DFT results

At the HSE06 hybrid DFT level, orthorhombic CrMnBO4 (Pnma) shows a calculated Eg (direct) of 3.11 eV, a density of 4.66 g/cc and a ΔE vs. competing phases of 97 meV/atom.
According to r²SCAN+rVV10, ScSbS3 (Pnma) has a calculated Eg (direct) of 1.70 eV.
At the r2SCAN meta-GGA level, CaSnNbN3 (Cc) shows a calculated Eg (direct) of 1.46 eV.
According to HSE06 hybrid DFT, tetragonal cesium barium bromide (Cs2BaBr4) (I-42d) has a calculated Eg (direct) of 5.39 eV.